Simulation summary

When N on O's site in a stack of amorphous ZrO2 between TiN(001) electrodes with 5.2 more O per nm² (2.0 Å from the outermost electrode layer at interface 1, site with 1 Ti + 2 Zr nearest neighbours, areal density 8.6×10¹³ cm⁻²) is calculated with HSE06 (remark: one site in one model; not checked against measurements), the formation energy at the metal gate Fermi level, chemical potentials from N2 and O2 molecules is 3.57 eV.
When Al_Hf in the TiN(001)/m-HfO2(010)/TiN(001) stack (in m-HfO2, 3.3 Å from the outermost atomic plane of the electrode at interface 1, coordinated by 7 O, 9.4×10¹³ cm⁻²) is calculated with LAK (remark: one site in one model; not checked against measurements), the E^f with the electron chemical potential at the electrode Fermi level, referred to elemental fcc Al and hcp Hf is 1.12 eV.